Compound	Space group	Theory	Remark	Result
URa2S4	#55	r2SCAN+rVV10	-	volume 31.1 Å³ per atom
InIrNb	#189	DFT-r2SCAN	-	nearest neighbours (Ir–In) 2.73 Å; nearest neighbours (Nb–Ir) 2.87 Å
GaZn4Au3	#123	DFT-r2SCAN	-	reflectance (450 nm) 76 %; reflectance (550 nm) 75 %; reflectance (633 nm) 75 %; reflectance (650 nm) 74 %
Au6Mg2Ca	#71	DFT-r2SCAN	-	nearest neighbours (Au–Au) 2.68 Å; nearest neighbours (Mg–Au) 2.87 Å; nearest neighbours (Ca–Au) 3.00 Å
BaB2C2	#140	DFT-r2SCAN	-	mean Bader basin volume (Ba) 24.4 Å³; mean Bader basin volume (B) 3.7 Å³; mean Bader basin volume (C) 17.4 Å³
Nb2PaK3O9	#164	DFT-r2SCAN	-	r2SCAN gap without the coupling 2.75 eV
La8P3SeS4	#166	r2SCAN+rVV10	-	electrons per atom (filled shells, La 5d) 2.0; electrons per atom (filled shells, La 4f) 0.2; band centre from the Fermi level (filled shells, La 4f) -2.48 eV; electrons per atom (filled shells, P 3p) 3.7; band centre from the Fermi level (filled shells, P 3p) -2.65 eV; electrons per atom (filled shells, Se 4p) 4.4
MgRuSn	P4/nmm	DFT-r2SCAN	-	interband ε2 (3 eV) 11; interband ε2 (5 eV) 8.5
Au3AgMg2Y3	#38	DFT-r2SCAN	-	elastic constant (C11) 99.3 GPa; elastic constant (C12) 71.9 GPa; elastic constant (C13) 76.4 GPa; elastic constant (C22) 115 GPa; elastic constant (C23) 61.1 GPa; elastic constant (C33) 112 GPa
Zn2SrBa2	#65	DFT-r2SCAN	-	nearest neighbours (Zn–Zn) 2.58 Å; nearest neighbours (Ba–Zn) 3.49 Å; nearest neighbours (Sr–Sr) 4.43 Å
AgPd5Y2	#55	DFT-r2SCAN	-	field gradient Vzz (Y) -0.39 ×10²¹ V/m²; field gradient's asymmetry (Y) 0.01; field gradient Vzz (Ag) -7.92 ×10²¹ V/m²; field gradient's asymmetry (Ag) 0.26
GaZn3Sr2Ge4	#115	DFT-r2SCAN	-	energy of formation -0.40 eV per atom
Ti6Ni7Zn16	Fm-3m	DFT-r2SCAN	-	net moment 0.22 μB per atom
SnAuTi2	#123	DFT-r2SCAN	-	permittivity at 633 nm (ε1) 6.3; permittivity at 633 nm (ε2) 19
Cu2Au3Zn	Cmmm	DFT-r2SCAN	-	theoretical band gap with spin-orbit coupling 0.00 eV
CoZnSr3O6	#2	r2SCAN+U	-	energy above hull 0.0 meV/atom; density 5.66 g/cm³
Ir5FeW4	#123	DFT-r2SCAN	-	nearest neighbours (Fe–Ir) 2.63 Å; nearest neighbours (W–Ir) 2.73 Å
MgCo3FeO8	C2/m	r2SCAN+U	-	mean Bader charge (Mg) 1.77 e; mean Bader charge (Co) 1.59 e; mean Bader charge (Fe) 1.97 e; mean Bader charge (O) -1.06 e
SnSc3	#221	DFT-r2SCAN	-	reflectance (450 nm) 45 %; reflectance (550 nm) 43 %; reflectance (633 nm) 46 %; reflectance (650 nm) 45 %
RhMg2	#139	DFT-r2SCAN	-	states at the Fermi level per eV per atom of its element (Rh 4d) 0.26
Al2Pd2MgSc	#164	DFT-r2SCAN	-	theoretical band gap 0.00 eV
Ni15O16	#166	DFT-HSE06	-	theoretical band gap 1.67 eV
Cu4IBr2Cl	#121	DFT-r2SCAN	-	energy above hull 50 meV/atom; cohesive energy 2.94 eV/atom; density 5.24 g/cm³; formation energy with spin-orbit coupling -0.338 eV/atom
CuPt6Rh	#123	DFT-r2SCAN	metallic, and in good metals electrons carry most of the heat	bulk over shear modulus 2.94; longitudinal sound speed 4.41 km/s; transverse sound speed 2.14 km/s; mean sound speed 2.40 km/s; Debye temperature 292 K; minimum lattice thermal conductivity 0.80 W/(m K)